Formula, Space group, Case, Functional, Remark, Maximum zone-center phonon frequency (no LO-TO splitting) [cm^-1]
chalcopyrite magnesium silicon arsenide, -, -1.5% equibiaxial strain in (001), SevenNet-l3i5+D3(BJ) (machine-learned potential), without LO-TO splitting, 378
rhombohedral CsInCl₂, R3̄m, cell parameters taken from CsInBr₂, DFT (r2SCAN), without LO-TO splitting, 118
orthorhombic ordered Sn₀.₅Si₂.₅C, Amm2, -, DFT (r2SCAN), without LO-TO splitting, 738
cubic Hf₂RuCu, Fm3̄m, -, hybrid DFT (HSE06), without LO-TO splitting, 162
monoclinic ordered ZnS₀.₄Se₀.₂Te₀.₄, Cm, -1% equibiaxial strain in (001), Stillinger-Weber (force field), without LO-TO splitting, 436
orthorhombic MoPt₃, Pmmn, -0.8% equibiaxial strain in (100), MEAM (force field), without LO-TO splitting, 236
tetragonal AgZn₂GaSe₄, I4̄2m, -1.2% axial strain in the [110] direction, DFT (r2SCAN), without LO-TO splitting, 251
tetragonal Ba₂TlSbO₆, I4/m, -, DFT (r2SCAN), without LO-TO splitting, 702
cubic TiPdCoGa, F4̄3m, -, MACE-MPA-0 (machine-learned potential), without LO-TO splitting, 207
L21 MnCo₂Al, -, +0.8% equibiaxial strain in (001), DFT (r2SCAN), without LO-TO splitting, 355
trigonal hafnium tungstate, P3̄m1, -0.8% equibiaxial strain in (0001), r2SCAN+D3(BJ), without LO-TO splitting, 1067
monoclinic TiSe₂I₂, C2/m, -, rVV10, without LO-TO splitting, 313
tetragonal Rb₂AuF₅, P4/mmm, -, hybrid DFT (HSE06), without LO-TO splitting, 571
V2CAl, R-3m, -, hybrid DFT (HSE06), without LO-TO splitting, 732
CoRh3S8, R-3m, -, r2SCAN+rVV10, without LO-TO splitting, 343
tetragonal Cs₅AgCl₄, I4/mmm, +0.8% axial strain in the [001] direction, PET-MAD-S 1.6 (machine-learned potential), without LO-TO splitting, 136